First-principles data

1. a Si vacancy near the interface of SiO2 on relaxed Si0.25Ge0.75(001), 8.0 Å into the Si0.25Ge0.75 from interface 1, at a site bonded to 3 Ge + 1 Si: TASK (remark: one site in one model; includes a wider rearrangement of the stack; not converged with the cell's size; the same calculation in HSE06 missed its lab check) ε(0/-1) − E_VBM, Si0.25Ge0.75 0.04 eV, ε(-1/-2) − E_VBM, Si0.25Ge0.75 0.38 eV, ε(-2/-3) − E_VBM, Si0.25Ge0.75 0.78 eV